Calculated properties

compound & symmetry & theory & shear elastic modulus [GPa] & Young's modulus [GPa] & Poisson's ratio (μ) & volumetric mass density [g/cc] & bulk modulus of elasticity [GPa] & universal anisotropy factor A$_U$ & lab value \\
\hline
MoAg$_3$O$_3$F$_3$ & R3 & r2SCAN meta-GGA & 10.9 & 31.0 & 0.42 & 6.28 & 52.2 & 1.7 & - \\
Sc$_2$Ge & P4/nmm & r2SCAN meta-GGA & 60.1 & 145 & 0.21 & 4.36 & 82.3 & 0.25 & - \\
BiAu$_2$BaSb & P2$_1$/m & r²SCAN+rVV10 & 22.4 & 60.6 & 0.35 & 10.5 & 67.7 & 0.59 & - \\
ZnCu$_3$Ti$_8$ & P4/mmm & r2SCAN meta-GGA & 61.1 & 159 & 0.30 & 5.73 & 131 & 1.6 & - \\
Li2MnBr4 & Cmmm & r²SCAN+U & 13.6 & 33.9 & 0.25 & 3.85 & 22.2 & 0.31 & - \\
C20H32Ag2N6O6P2 & P-1 & r²SCAN+rVV10 & 6.8 & 18.4 & 0.35 & 2.00 & 18.6 & 3.9 & - \\
FeMn$_2$CoN$_4$ & I-4 & r2SCAN meta-GGA & 56.1 & 151 & 0.35 & 5.54 & 168 & 0.55 & - \\
Cr3Si-type NiV$_3$ & - & r2SCAN meta-GGA & 105 & 268 & 0.28 & 7.03 & 202 & 0.34 & - \\
AlRuMnTa & F-43m & r2SCAN meta-GGA & 115 & 294 & 0.27 & 10.7 & 216 & 0.10 & - \\
La4CN & P2/m & r²SCAN+rVV10 & 13.4 & 36.3 & 0.35 & 6.08 & 39.6 & 10 & - \\
Hf$_3$N$_2$ & R-3c & r2SCAN meta-GGA & 138 & 344 & 0.24 & 13.5 & 224 & 0.00 & - \\
GaRh$_6$Hf & P4/mmm & r2SCAN meta-GGA & 98.1 & 259 & 0.32 & 12.4 & 239 & 1.2 & - \\
TmPdGa & Pnma & r2SCAN meta-GGA & 28.8 & 79.6 & 0.38 & 10.1 & 109 & 1.3 & - \\
Pt$_3$Ca$_2$Sb & R-3m & r2SCAN meta-GGA & 53.1 & 139 & 0.31 & 11 & 123 & 0.37 & - \\
C$_{26}$H$_{26}$O$_8$ & P-1 & r²SCAN+rVV10 & 6.9 & 17.6 & 0.27 & 1.44 & 11.4 & 1.8 & - \\
Ag$_2$Cu$_9$La & R-3m & r2SCAN meta-GGA & 43.9 & 117 & 0.34 & 8.90 & 119 & 0.08 & - \\
TlLiF$_4$ & I4$_1$/a & r2SCAN meta-GGA & 24.6 & 67.5 & 0.37 & 6.76 & 86.3 & 1.4 & - \\
Cs$_2$CdCr$_4$O$_{14}$·2H$_2$O & P-1 & r2SCAN meta-GGA & 8.6 & 23.0 & 0.34 & 3.32 & 22.1 & 0.93 & - \\
Zr3PdS & Cmcm & r2SCAN meta-GGA & 50.5 & 135 & 0.33 & 6.93 & 135 & 0.35 & - \\
In$_6$Zr$_5$Y & Immm & r2SCAN meta-GGA & 49.0 & 125 & 0.27 & 7.56 & 90.6 & 0.83 & - \\
NiSrF$_5$ & P2$_1$/c & r²SCAN+U & 27.5 & 68.8 & 0.25 & 4.50 & 43.6 & 1.2 & - \\
orthorhombic europium manganite & - & r²SCAN+U & 78.4 & 205 & 0.31 & 7.44 & 175 & 0.27 & bulk modulus = 185 GPa (orthorhombic distorted perovskite, powder, 298 K, Birch-Murnaghan fit, synchrotron high-pressure XRD) \\
Ta3VMo8 & Immm & r2SCAN meta-GGA & 113 & 296 & 0.30 & 11.8 & 251 & 0.21 & - \\
RhRuMnZr & F-43m & r2SCAN meta-GGA & 72.0 & 191 & 0.33 & 9.27 & 183 & 0.02 & - \\